Computed values

Task: estimate the PBEsol result for the (11-20) surface of PdNi (space group R-3m) (8.1 Å film).
Answer: total magnetic moment per atom 0.5 Bohr magnetons per atom

Q: What does r²SCAN give for YMn2GeC (space group Cmcm, #63)?
A: The total magnetic moment per atom is 0.7 Bohr magnetons per atom.

In experiments on Ni0.75Pt0.25 (alloy), the saturation moment per atom is 0.44 μB.
Q: What does PBE give for intermetallic PtNi3 (space group C2/m, #12)?
A: The total magnetic moment per atom is 0.6 Bohr magnetons per atom.

Task: estimate the HSEsol result for YHoN2 (yttrium holmium nitride) (space group P4/mmm, #123).
Answer: total magnetic moment per atom 1.0 Bohr magnetons per atom

Q: What does LDA give for a (001) slab of Cr3S4-type tricobalt tetraselenide (15.8 Å thick)?
A: The total magnetic moment per atom is 0.0 Bohr magnetons per atom.

Q: What does WC give for a (10-10) slab of intermetallic CoZn (space group P63/mmc, #194) (4.5 Å thick)?
A: The total magnetic moment per atom is 0.7 Bohr magnetons per atom.

Task: estimate the PBE result for a (100) slab of Ba2TiMnSb4 (barium titanium manganese antimonide) (space group I-4m2, #119) (8.9 Å thick) (remark: doubtful).
Answer: total magnetic moment per atom 0.3 Bohr magnetons per atom

Task: estimate the PBE result for a (110) slab of Heusler FeCo2Ge (8.0 Å thick).
Answer: total magnetic moment per atom 1.3 Bohr magnetons per atom